According to PBEsol, manganochromite (MnCr₂O₄) has a net spin moment of 0.14 Bohr magnetons per atom. When MnCr2O4 (Fd-3m) is measured, the saturation moment per atom is 0.171 μB (spinel, net moment below Curie temperature, conical spiral structure).
According to PBE+U, orthorhombic MgTl₂FeF₇ (space group No. 74) has a net spin moment of 0.46 Bohr magnetons per atom.
According to HSE06, trigonal ZrVN₂ (space group No. 164) has a net spin moment of 0.39 Bohr magnetons per atom.
At the LDA level, CsKMoF6 (space group F-43m) (+1.6% uniaxial strain along [111]) shows a net spin moment of 0.22 Bohr magnetons per atom.
According to r²SCAN, orthorhombic TiSiCSn (space group No. 25) has a net spin moment of 0.38 Bohr magnetons per atom.
At the PBE level, tetragonal Mn₆TaPtN₂ (space group No. 123) (remark: doubtful) shows a net spin moment of 0.85 Bohr magnetons per atom.
According to PBE, Ti3Co3Si2Ge (space group P-6) (+2% biaxial strain in the (0001) plane) has a net spin moment of 0.15 Bohr magnetons per atom.
According to r²SCAN, GdGaGe (space group P-6m2) has a net spin moment of 2.35 Bohr magnetons per atom.
At the PBEsol level, tetragonal PaCl₄ (space group No. 141) shows a net spin moment of 0.20 Bohr magnetons per atom.
According to HSEsol, orthorhombic Be₃CoO₄ (space group No. 38) (remark: not the ground state) has a net spin moment of 0.38 Bohr magnetons per atom.
According to PBE, tetragonal Bi₂TaOsO₈ (space group No. 82) has a net spin moment of 0.08 Bohr magnetons per atom.
According to PBEsol, CdMnTe2 (space group Cmmm) (+1% biaxial strain in the (100) plane) has a net spin moment of 0.00 Bohr magnetons per atom.